{"compound": "GdS2", "space_group": "P21/c", "method": "r²SCAN", "crystal density [g/cm³]": 5.91, "E_compound − E_competing phases [meV atom⁻¹]": 5, "crystal binding energy relative to isolated atoms [eV/atom]": 5.29, "experimental value": "GdS2 (phase not stated): density = 5.98 g/cm³ (x-ray)"}
{"compound": "Ge3As2P", "space_group": "C2/m", "method": "r²SCAN", "crystal density [g/cm³]": 4.57, "E_compound − E_competing phases [meV atom⁻¹]": 1, "crystal binding energy relative to isolated atoms [eV/atom]": 3.51}
{"compound": "CsPrMnTe3", "space_group": "Cmcm", "method": "r2SCAN+rVV10", "crystal density [g/cm³]": 5.18, "E_compound − E_competing phases [meV atom⁻¹]": 3}
{"compound": "Nb3Mo2Ru", "space_group": "P-3m1", "method": "r²SCAN", "crystal density [g/cm³]": 9.67, "E_compound − E_competing phases [meV atom⁻¹]": 1, "crystal binding energy relative to isolated atoms [eV/atom]": 6.38, "total density of states (TDOS) at E_F [per eV per atom]": 0.61}
{"compound": "Ti4GaSn", "space_group": "P-6m2", "method": "r2SCAN+rVV10", "crystal density [g/cm³]": 6.18, "E_compound − E_competing phases [meV atom⁻¹]": 38, "crystal binding energy relative to isolated atoms [eV/atom]": 4.78, "total density of states (TDOS) at E_F [per eV per atom]": 0.62}
{"compound": "SrLaSi4", "space_group": "I-4m2", "method": "r²SCAN", "crystal density [g/cm³]": 4.19, "E_compound − E_competing phases [meV atom⁻¹]": -8, "crystal binding energy relative to isolated atoms [eV/atom]": 4.64, "total density of states (TDOS) at E_F [per eV per atom]": 0.30}
{"compound": "Y3ZrF", "space_group": "Pm-3m", "method": "r2SCAN+rVV10", "crystal density [g/cm³]": 5.25, "E_compound − E_competing phases [meV atom⁻¹]": 256, "crystal binding energy relative to isolated atoms [eV/atom]": 4.93, "total density of states (TDOS) at E_F [per eV per atom]": 0.85}
{"compound": "tetragonal Mo5Si3", "space_group": "I4/mcm", "method": "r2SCAN+rVV10", "crystal density [g/cm³]": 8.28, "E_compound − E_competing phases [meV atom⁻¹]": -26, "crystal binding energy relative to isolated atoms [eV/atom]": 5.97, "total density of states (TDOS) at E_F [per eV per atom]": 0.49, "experimental value": "density = 8.24 g/cm³ (tetragonal)"}
{"compound": "Cs2GeTe3", "space_group": "C2/m", "method": "r2SCAN+rVV10", "crystal density [g/cm³]": 4.54, "E_compound − E_competing phases [meV atom⁻¹]": 14, "crystal binding energy relative to isolated atoms [eV/atom]": 2.99}
{"compound": "PbNb8O14", "space_group": "Pbam", "method": "r²SCAN", "crystal density [g/cm³]": 6.86, "E_compound − E_competing phases [meV atom⁻¹]": 17, "crystal binding energy relative to isolated atoms [eV/atom]": 6.65}
{"compound": "Sc2GeO5", "space_group": "C2/c", "method": "r²SCAN", "crystal density [g/cm³]": 3.97, "E_compound − E_competing phases [meV atom⁻¹]": -7, "crystal binding energy relative to isolated atoms [eV/atom]": 6.39}
{"compound": "TaFeGe", "space_group": "Pnma", "method": "r²SCAN", "crystal density [g/cm³]": 11.80, "E_compound − E_competing phases [meV atom⁻¹]": -19, "crystal binding energy relative to isolated atoms [eV/atom]": 5.75, "total density of states (TDOS) at E_F [per eV per atom]": 0.44}